{"formula": "KPtSi", "sg": "#62", "case": "wavelength: 633, thickness: 10", "xc": "PBEsol, for the best-conducting or the mean polarisation", "remark": "above a zero of ε1 at 2.32 eV that is too damped to count", "energy of the lowest plasmon for the best-conducting or the mean polarisation [eV]": 8.96}
{"formula": "CsCl-type CuY", "xc": "r2SCAN, for the best-conducting or the mean polarisation", "remark": "above a zero of ε1 at 2.17 eV that is too damped to count", "energy of the lowest plasmon for the best-conducting or the mean polarisation [eV]": 10.34}
{"formula": "Ni4P5S3", "sg": "R3", "case": "wavelength: 633, thickness: 200", "xc": "r2SCAN, for the best-conducting or the mean polarisation", "remark": "above a zero of ε1 at 0.81 eV that is too damped to count", "energy of the lowest plasmon for the best-conducting or the mean polarisation [eV]": 22.38}
{"formula": "PtY", "sg": "#221", "xc": "r2SCAN, for the best-conducting or the mean polarisation", "energy of the lowest plasmon for the best-conducting or the mean polarisation [eV]": 10.96}
{"formula": "BrTe3Tl2", "sg": "#63", "xc": "r2SCAN+rVV10, for the best-conducting or the mean polarisation", "energy of the lowest plasmon for the best-conducting or the mean polarisation [eV]": 3.02}
{"formula": "Heusler LuPd2In", "sg": "Fm-3m", "xc": "r2SCAN, for the best-conducting or the mean polarisation", "energy of the lowest plasmon for the best-conducting or the mean polarisation [eV]": 12.22}
{"formula": "CCl2NbTi", "sg": "#156", "case": "wavelength: 633, thickness: 10", "xc": "r2SCAN, for the best-conducting or the mean polarisation", "energy of the lowest plasmon for the best-conducting or the mean polarisation [eV]": 22.76}
{"formula": "AsPdS", "sg": "#31", "case": "wavelength: 517, thickness: 200", "xc": "r2SCAN, for the best-conducting or the mean polarisation", "energy of the lowest plasmon for the best-conducting or the mean polarisation [eV]": 19.77}